First-principles data

When Cs2S3 (space group Cmc2_1, No. 36) (lattice parameters set to Cs2Se3 values) is calculated with DFT (r2SCAN), the mean nearest-neighbour (NN) spacing is 2.649 Å and the average distance from the S site to its first coordination shell is 2.086 Å.

When famatinite-type AsCu3Se4 (biaxial ε∥ = -1%, (001) plane) is calculated with DFT (r2SCAN), the (001) out-of-plane strain is 1.276 %.